{"formula": "BeHgZn2Se4", "sg": "#160", "case": "in the BeHgZn2S4 lattice", "xc": "HSE06 hybrid DFT", "calculated minimum direct energy gap [eV]": 1.858}
{"formula": "C7H3IN4", "sg": "P21", "case": "at 4.5 GPa", "xc": "HISS", "calculated minimum direct energy gap [eV]": 3.467, "hole eff. mass (directional harmonic avg.) [m_e]": 1.157}
{"formula": "Mg4Zn3O7", "sg": "#166", "xc": "DFT (PBEsol)", "calculated minimum direct energy gap [eV]": 2.350}
{"formula": "H5NCl2", "sg": "#44", "case": "under +3.6% shear between [010] and [001]", "xc": "HSE06+D3", "calculated minimum direct energy gap [eV]": 6.833, "E(ε) − E(0) [meV/atom]": 0.138, "shear stress component [GPa]": 0.087}
{"formula": "thortveitite-type indium pyrosilicate", "case": "uniaxial [001] strain of +2%", "xc": "GW (G₀W₀@PBEsol)", "calculated minimum direct energy gap [eV]": 4.979}
{"formula": "Sc6TeO12", "sg": "#148", "xc": "PBE0", "calculated minimum direct energy gap [eV]": 6.272, "median optical transition energy E_med [eV]": 10.77}
{"formula": "TlCu2BiCl6", "sg": "#148", "xc": "rSCAN", "calculated minimum direct energy gap [eV]": 2.203}
{"formula": "RbLaSe2", "sg": "#166", "xc": "PBEsol+D3", "calculated minimum direct energy gap [eV]": 2.443}
{"formula": "PF3 (phosphorus(III) fluoride)", "sg": "#186", "case": "under 4 GPa pressure", "xc": "MGGAC", "calculated minimum direct energy gap [eV]": 6.944}
{"formula": "C2H6Te2", "sg": "#19", "xc": "HSE06+D3(BJ)", "calculated minimum direct energy gap [eV]": 3.133, "hole eff. mass (directional harmonic avg.) [m_e]": 1.081}
{"formula": "BeZnSeTe", "sg": "Pmm2", "case": "-3% biaxial strain in the (010) plane, other dimensions held", "xc": "HSE06 hybrid DFT", "calculated minimum direct energy gap [eV]": 2.083}
{"formula": "SrSb4O6Br2", "sg": "I4/mmm", "case": "-0.75% biaxial strain in the (001) plane", "xc": "HSE06+D3", "calculated minimum direct energy gap [eV]": 1.639, "E(ε) − E(0) [meV/atom]": 1.332, "direction-averaged in-plane stress σip (positive for tension) [GPa]": -1.529}